DFT results

| crystal | symmetry | system | functional | result |
|---|---|---|---|---|
| SiWO5 | Pm | +1.5% biaxial strain in the (001) plane, other dimensions held | MACE-MPA-0 (machine-learned potential) | energy relative to the unstrained structure 2.073 meV atom⁻¹; mean in-plane normal stress in the tension-positive convention 1.507 GPa |
| ordered Cd₀.₅Zn₀.₅S | No. 8 | under uniaxial strain of +1% in the [001] direction, other dimensions fixed | MACE-MPA-0 (machine-learned potential) | energy relative to the unstrained structure 0.707 meV atom⁻¹; uniaxial stress σ (positive in tension) 0.980 GPa |
| Li8SnO6 | R-3 | +2% biaxial strain in the (10-10) plane, other dimensions held | PET-OMat-S (machine-learned potential) | energy relative to the unstrained structure 4.780 meV atom⁻¹; mean in-plane normal stress in the tension-positive convention 4.053 GPa |
| LaNi₂Si₃ | No. 191 | +2.4% biaxial (0001) strain at constant perpendicular cell length | PET-OMAD-S (machine-learned potential) | energy relative to the unstrained structure 14.27 meV atom⁻¹; mean in-plane normal stress in the tension-positive convention 6.094 GPa |
| ordered InP₀.₆As₀.₄ | No. 8 | -1% [001] uniaxial strain | r2SCAN | energy relative to the unstrained structure 0.882 meV atom⁻¹; uniaxial stress σ (positive in tension) -1.050 GPa |
| GeSe | - | two-dimensional (2D) nanosheet, +3% equibiaxial in-plane strain | AM05 | energy relative to the unstrained structure 12.66 meV atom⁻¹; average in-plane stress (tensile positive) 1.431 N/m |
| CoGa₃ | No. 136 | -2% [100] uniaxial strain | SevenNet-l3i5 (machine-learned potential) | energy relative to the unstrained structure 1.653 meV atom⁻¹; uniaxial stress σ (positive in tension) -1.618 GPa |
| ordered Ge₀.₇₅Si₀.₂₅ | No. 160 | (101̄0) in-plane biaxial strain of -3% | PBEsol | energy relative to the unstrained structure 21.10 meV atom⁻¹; mean in-plane normal stress in the tension-positive convention -5.240 GPa |
| FeOCl-type TiNBr | - | -1.5% [001] uniaxial strain | vdW-DF-C09 | energy relative to the unstrained structure 0.595 meV atom⁻¹; uniaxial stress σ (positive in tension) -0.738 GPa |
| ordered Sc₀.₇₅In₀.₂₅N | No. 166 | -3% [0001] uniaxial strain | PET-MAD-S 1.6 (machine-learned potential) | energy relative to the unstrained structure 11.98 meV atom⁻¹; uniaxial stress σ (positive in tension) -11.15 GPa |
| SnGe3 | P-3m1 | +3% biaxial strain in the (0001) plane | PBE | energy relative to the unstrained structure 17.02 meV atom⁻¹; mean in-plane normal stress in the tension-positive convention 3.210 GPa |
| cubic BAs | - | (001) in-plane biaxial strain of +0.5% | PBE | energy relative to the unstrained structure 0.627 meV atom⁻¹; mean in-plane normal stress in the tension-positive convention 1.470 GPa |
| GeSi5N8 | Pm | +2.4% biaxial strain in the (010) plane, other dimensions held | PET-OMat-S+D3(BJ) (machine-learned potential) | energy relative to the unstrained structure 21.02 meV atom⁻¹; mean in-plane normal stress in the tension-positive convention 12.34 GPa |
| cubic BaSnO3 | Pm-3m | +2.4% biaxial strain in the (110) plane, other dimensions held | rigid-ion Morse (force field) | energy relative to the unstrained structure 17.45 meV atom⁻¹; mean in-plane normal stress in the tension-positive convention 7.822 GPa |
| Zn₇S₂Se₅ | No. 160 | +2.25% [0001] uniaxial strain | SevenNet-l3i5 (machine-learned potential) | energy relative to the unstrained structure 3.101 meV atom⁻¹; uniaxial stress σ (positive in tension) 1.980 GPa |
| D0a TaNi₃ | - | under uniaxial strain of +1.5% in the [001] direction, other dimensions fixed | EAM (force field) | energy relative to the unstrained structure 2.204 meV atom⁻¹; uniaxial stress σ (positive in tension) 3.801 GPa |
| ordered Ge₁.₅Sn₁.₅N₄ | No. 166 | (112̄0) in-plane biaxial strain of +2% | SevenNet-l3i5 (machine-learned potential) | energy relative to the unstrained structure 10.90 meV atom⁻¹; mean in-plane normal stress in the tension-positive convention 7.067 GPa |
| ordered In₀.₇₅Ga₀.₂₅N | No. 156 | (0001) in-plane biaxial strain of +1.5% | GFN1-xTB (tight binding) | energy relative to the unstrained structure 3.134 meV atom⁻¹; mean in-plane normal stress in the tension-positive convention 2.032 GPa |
| TiTaC₂ | No. 166 | (0001) in-plane biaxial strain of -3% | PET-OMat-S (machine-learned potential) | energy relative to the unstrained structure 34.40 meV atom⁻¹; mean in-plane normal stress in the tension-positive convention -17.86 GPa |
| Li2PNO2 | Cmc21 | +3% biaxial strain in the (010) plane | PBEsol | energy relative to the unstrained structure 9.772 meV atom⁻¹; mean in-plane normal stress in the tension-positive convention 5.670 GPa |
| 2H-PbI2 | P-3m1 | -2.25% biaxial strain in the (0001) plane | PBE+D3(BJ) | energy relative to the unstrained structure 3.651 meV atom⁻¹; mean in-plane normal stress in the tension-positive convention -0.637 GPa |
| GeSi3 | Cm | -0.75% uniaxial strain along [100] | Tersoff (force field) | energy relative to the unstrained structure 0.516 meV atom⁻¹; uniaxial stress σ (positive in tension) -1.063 GPa |
| 8H-ZnS | P63mc | -1% biaxial strain in the (10-10) plane | SevenNet-l3i5+D3(BJ) (machine-learned potential) | energy relative to the unstrained structure 1.531 meV atom⁻¹; mean in-plane normal stress in the tension-positive convention -1.250 GPa |
| ordered Mg₀.₅Zn₀.₅F₂ | No. 65 | under uniaxial strain of +1.6% in the [010] direction, other dimensions fixed | LDA | energy relative to the unstrained structure 1.459 meV atom⁻¹; uniaxial stress σ (positive in tension) 3.437 GPa |